Computed values

Formula & Case & Functional & Remark & Interaction energy (1.6 Å apart) [eV] & Interaction energy (1.8 Å apart) [eV] & Interaction energy (2 Å apart) [eV] & Interaction energy (2.2 Å apart) [eV] \\
\hline
isolated neutral V–Lu diatomic system & lowest state found, E(AB) − E(A) − E(B) & scalar-relativistic r2SCAN & not checked against measurements; r2SCAN's free V atom has a configuration that isn't the lowest in CCSD(T) & 5.411 & 1.295 & -0.295 & -1.293 \\